crystal  symmetry  system  functional  result
Rh₃In(100) slab  Pmmn  6.8 Å slab  rMS-RPBEl  DOS near EF (about ±0.2 eV) 1.216 states/eV per atom
Co₂Pd₃(101̄1) slab  R3̄m  4.6 Å slab  DFT-PBEsol  work function φ 5.07 eV
Pd5CuGa6  C2/m  neutral Ga vacancy (8-fold site), 36-atom cell  DFT-r2SCAN  average nearest-neighbor outward relaxation at the defect site -0.192 Å; max. displacement of host atoms 2.459 Å
Hf₂MnRh  -  thin (110)-oriented layer, thickness ~9 Å, Ir replacing the outermost Mn atoms  DFT-HSE06  theoretical Eg 0.00 eV